Calculated properties

compound & symmetry & theory & average volume per atom [Å^3/atom] \\
\hline
HfAlC2 & P4/mmm & DFT-PBE & 12 \\